DFT results

Within r²SCAN, β-cadmium diphosphide (space group P4_32_12, #96) (remark: signs depend on the cell's orientation) is found to have a r41 of 0.09 pm/V.
Within r²SCAN, BiGa2Al(BO3)4 (space group C2) (remark: signs depend on the cell's orientation) is found to have a r22 of -1.42 pm/V, a r61 of 0.86 pm/V, a r12 of 0.79 pm/V, a r43 of 0.74 pm/V, a r41 of -0.68 pm/V and a r52 of -0.61 pm/V.
sulvanite-type copper tantalum selenide was studied in r²SCAN (remark: signs depend on the cell's orientation), where its r41 equals 0.68 pm/V.
Within r2SCAN and r2SCAN+rVV10, K3SbS4 (potassium thioantimonate) (space group Cmc2_1, #36) (remark: signs depend on the cell's orientation) is found to have a r13 of -3.87 pm/V, a r51 of -3.25 pm/V, a r42 of 2.36 pm/V, a r23 of 1.49 pm/V and a r33 of -0.77 pm/V.